Calculated properties

W(CO)$_6$ on OH/H-terminated Si(100)-(2×1), one of each per dimer, with the OH groups all on one side of the dimer row, not dissociated, surface concentration 0.85E14 cm-2 by RPBE-D3//r2SCAN+rVV10 (remark: not checked against measurements) => ΔE$_{ads}$ (negative means binding) -0.44 eV
Pca2_1 Hf$_{0.5}$Zr$_{0.5}$O$_2$ (011) slab in vacuum (8 cation layers), polar axis c, Hf and Zr in alternate planes, with 1 × (O replaced by N on the positive face and H⁺ added on the negative face) per 37 Å² cell by r2SCAN+rVV10 (remark: the same calculation in HSE06 missed its lab check; sensitive to the arrangement of H; the k-mesh can miss a band edge) => depth of the bulk valence band maximum below the vacuum level of the positive polar face 6.39 eV, IP (bulk VBM, P⁻ surface) 6.12 eV